Computed values

## tetragonal ScFe4P2 (P42/mnm)
PBEsol results
net moment: 0.35 μB per atom

## orthorhombic NaCoF3 (1 0 0) (Pnma), 5.6 Å thick layer
PBEsol+U results
remark: not the ground state
net moment: 0.60 μB per atom

## CoPt3, (111) film, about 11 Å thick
HSE03 results
net moment: 0.78 μB per atom

## monoclinic Ba8Ga3FeSe4 (Cm)
PBEsol results
net moment: 0.13 μB per atom

## monoclinic KRuO3 (0 1 0) (P21/c), 8.2 Å thick layer
WC results
net moment: 0.07 μB per atom

## monoclinic Pt2Co4NiIr3Al10 (Cm)
PBEsol results
net moment: 0.07 μB per atom

## GdSn2 (Cmcm), (010) surface, 8.1 Å film
PBEsol+U+SOC results
net moment: 2.39 μB per atom

## tetragonal Mn4Al4SiGe3 (I4mm)
r2SCAN results
net moment: 0.71 μB per atom

## FeCo3Pd2 (P3m1)
vdW-DF2 results
net moment: 1.35 μB per atom

## tetragonal CdCoOS (1 0 0) (P4/nmm), 11.2 Å thick layer
HISS results
remark: doubtful: the run may have ended in a false, metastable or unconverged electronic or spin state
net moment: 0.57 μB per atom

## monoclinic NaOsOCl4 (C2/m)
v2-sregTM results
remark: doubtful
net moment: 0.14 μB per atom

## tetragonal MnFe4Ni5 (1 0 1) (P4/m), 8.9 Å thick layer
r2SCAN+rVV10 results
net moment: 1.96 μB per atom

## monoclinic Ca2RuRhO6 (C2/m)
PBEsol results
net moment: 0.03 μB per atom

## Ti4Fe2As3, film, in (010) orientation,, ~11 Å thick ({10-10} of the parent hexagonal lattice)
r2SCAN results
net moment: 0.57 μB per atom

## GdCuO2 (R-3m)
HSE06 results
net moment: 1.75 μB per atom

## BaMgAg, (001) film, about 9 Å thick (on the ordered crystal's own axes), with Eu for the outermost Ba
HSE06 results
net moment: 1.19 μB per atom

## cubic RhCoZnSn (1 1 0) (F-43m), 6.4 Å thick layer
HISS results
remark: doubtful
net moment: 0.46 μB per atom

## Hf2Au3Cu, film, in (110) orientation,, thickness ≈ 7 Å, Hg substituted for the outermost Au
BEEF-vdW results
remark: doubtful: the run may have ended in a false, metastable or unconverged electronic or spin state
net moment: 0.05 μB per atom

## L12 VPt3 (3 1 1), 7.0 Å thick layer
PBEsol results
net moment: 0.12 μB per atom

## tetragonal Ni2AuCu (1 0 0) (I-4m2), 7.3 Å thick layer
BEEF-vdW results
net moment: 0.23 μB per atom

## CuSnF6 (P-1)
PBEsol results
net moment: 0.12 μB per atom

## monoclinic nickel tungstate (P21/c)
r2SCAN+SOC results
net moment: 0.33 μB per atom

## hexagonal TaFeGe (11-20) (P63mc), 8.1 Å thick layer
r2SCAN results
net moment: 0.70 μB per atom

## tetragonal rutile vanadium dioxide (1 0 0), 11.3 Å thick layer
r2SCAN results
net moment: 0.33 μB per atom